Calculated properties

InGaZnO<sub>4</sub> with an amorphous structure, O atom (bonded to 1 In, 1 Ga and 1 Zn; 3.70 Å from the defect) at an O vacancy holding one H (charge +1; as H on metal; the missing O was bonded to 2 In and 1 Zn; nearest metals In at 2.1 Å, In at 2.1 Å, Zn at 2.3 Å, Ga at 2.9 Å and Zn at 3.1 Å) / DFT-r2SCAN (remark: not checked against measurements; a learned potential made the glass; the structure isn't a minimum in HSE06; without the cell's charged background, about 0.2 eV higher per unit of positive charge; with the core hole its sign may differ) / O 1s binding energy shift in the initial-state approximation, relative to the O mean in the pristine film -0.80 eV / O 1s binding energy shift without final-state effects, relative to the same atom in the absence of the defect 0.08 eV